Calculated properties

Within PET-OMat-S+D3(BJ) (machine-learned potential), Sc2AlN3 (space group I4/mmm) (+2.4% biaxial strain in the (110) plane) is found to have a volume of 10.8 Å³ per atom.